We ran r²SCAN+rVV10 on AgVSe2 in Cm and found that its formation energy per atom is -0.61 eV per atom.
When LuAsO3 in R3c is calculated with HSE06 hybrid DFT, the cell volume per atom is 13.4 A^3/atom.
When cubic Li2CaAmH6 in Fm-3m is calculated with HSE06 hybrid DFT, the formation energy per atom is -0.51 eV per atom.
When UW2B6 in R-3m is calculated with r2SCAN meta-GGA, the calculated VBM–CBM gap is 0.00 eV.
We ran r2SCAN meta-GGA on Cs2BaSrCl6 in Fm-3m and found that its magnetization M is 0.00 μB per atom.
We ran r2SCAN meta-GGA on rhombohedral Lu2Mg2Co15 in R-3m and found that its cell volume per atom is 12.9 A^3/atom.
We ran r²SCAN+rVV10 on triclinic BaSrAl8Te14 in P1 and found that its formation energy per atom is -0.78 eV per atom.
We ran r²SCAN+rVV10 on trigonal PdCl2 in P-3m1 and found that its ρ is 4.53 g/cm3, its formation energy ΔE_cp relative to the most competing phases is 68 meV atom⁻¹ and its cohesive energy E_c is 3.00 eV per atom. Measurements on PdCl2 (phase not stated) find a cohesive energy of 2.83 eV per atom (heats of formation). Measurements on PdCl2 (rhombic, Pnnm) find a density of 4 g/cm³.